DFT results

BFe5Sn2 (I4/mcm); r2SCAN meta-GGA; middle principal plasma frequency normalised by the highest 1; solar absorptance of a flat surface 38 %; T_vis (daylight, 10 nm thick film) 25 %; LSPR quality factor −ε′/ε″ (λ = 633 nm) 0.32; reflectance at 633 nm 61 %; 633 nm reflectivity contrast between light polarizations 3 points
Bi10Se3 (R-3m); r2SCAN meta-GGA (remark: only rough, in a semimetal); middle principal plasma frequency normalised by the highest 1